| formula | system | functional | remark | result |
|---|---|---|---|---|
| gaseous HfCl(NH3) | name: amminechlorohafnium | r²SCAN-D4//ωB97X-D3(BJ) | not checked against measurements | vertical ionisation energy (VIE) 5.84 eV; adiabatic ionisation energy 5.75 eV; vertical electron affinity EA_v 0.25 eV |
| gaseous OsBr2 | name: osmium dibromide | ωB97M-V//ωB97X-D3(BJ) | not checked against measurements | vertical ionisation energy (VIE) 9.34 eV; adiabatic ionisation energy 9.27 eV; vertical electron affinity EA_v 2.73 eV; adiabatic electron affinity EA_ad 2.79 eV; vertical detachment energy (VDE) of the anion 2.84 eV |
| gaseous GeBrI3 | name: bromotriiodogermane | r²SCAN-D4//ωB97X-D3(BJ) | this method's mean absolute error is over its lab check's limit | vertical ionisation energy (VIE) 9.01 eV |
| gaseous SiHMeCl | name: chlorohydrido(methyl)silicon | r²SCAN-D4//ωB97X-D3(BJ) | not checked against measurements | vertical ionisation energy (VIE) 8.38 eV; adiabatic ionisation energy 7.36 eV; vertical electron affinity EA_v 0.70 eV; vertical detachment energy (VDE) of the anion 2.09 eV |
| gaseous RuO2Br2 | name: dibromodioxoruthenium | CCSD(T)//ωB97X-D3(BJ) | not checked against measurements | vertical ionisation energy (VIE) 9.88 eV; adiabatic ionisation energy 9.81 eV; vertical electron affinity EA_v 2.72 eV; adiabatic electron affinity EA_ad 3.28 eV; vertical detachment energy (VDE) of the anion 3.29 eV |
| gaseous ZnCl(OtBu) | name: (tert-butoxo)chlorozinc | ωB97M-V//ωB97X-D3(BJ) | not checked against measurements | vertical ionisation energy (VIE) 9.68 eV; adiabatic ionisation energy 9.23 eV; adiabatic electron affinity EA_ad 0.77 eV; vertical detachment energy (VDE) of the anion 2.10 eV |
| gaseous SnBr | name: tin monobromide | ωB97M-V//ωB97X-D3(BJ) | not checked against measurements | vertical ionisation energy (VIE) 7.17 eV; adiabatic ionisation energy 7.10 eV; vertical electron affinity EA_v 1.22 eV; adiabatic electron affinity EA_ad 1.37 eV; vertical detachment energy (VDE) of the anion 1.46 eV |
| gaseous HfS | name: hafnium monosulfide | PBE0-D3(BJ)//ωB97X-D3(BJ) | not checked against measurements | vertical ionisation energy (VIE) 7.48 eV; adiabatic ionisation energy 7.45 eV |